Calculated properties

1. Ru2PtNi (space group P2/m), on the lattice of Fe2PtNi: optB88-vdW theoretical band gap 0.00 eV
2. Ba2Sb (space group I4/mmm): HSE theoretical band gap 0.00 eV
3. ordered W0.5Mo0.5SSe, two-dimensional structure, uniaxially strained by +3.2% along a shortest lattice vector: HSE theoretical band gap 1.88 eV
4. ScInSe2Te, two-dimensional structure: DFT-LDA theoretical band gap 0.19 eV